At the r²SCAN ΔSCF on r²SCAN+rVV10 geometries level, an O atom (in C5MoO5; bonded to C, and to Hf of the surface; one of 2 alike) of the adsorbed product of the step Mo(CO)6 → Mo(CO)5* + CO on hydroxylated m-HfO2(-111) with terminal and bridging OH coverages of 2.3 and 2.3 nm⁻² (coverage 0.76 per nm²) (remark: not checked against measurements; the product may have lower forms) shows a core-level O 1s binding-energy shift (relative to O bonded to C in gaseous hexacarbonylmolybdenum) of -1.35 eV, an initial-state part of the O 1s shift (relative to O bonded to C in gaseous hexacarbonylmolybdenum) of -0.17 eV and a final-state (screening) part of the O 1s shift (relative to O bonded to C in gaseous hexacarbonylmolybdenum) of -1.18 eV.

At the LAK ΔSCF on r²SCAN geometries level, an O atom (neighbours Ga at 1.82 Å (which has 4 O), Ga at 1.89 Å (4 O), In at 2.24 Å (6 O); 1.53 Å from the defect) at an O vacancy (charge +2; the missing O was bonded to 2 Ga and 1 Zn; nearest metals Ga at 1.9 Å, Ga at 2.0 Å, Zn at 2.7 Å, Zn at 2.8 Å and Zn at 3.2 Å) in InGaZnO4 (amorphous, quench rate = 3 K/ps) (remark: not checked against measurements; a learned potential made the glass; without the cell's charged background, about 0.2 eV higher per unit of positive charge) shows an O 1s core-level shift (CLS) from the mean O binding energy in the pristine film of 0.65 eV.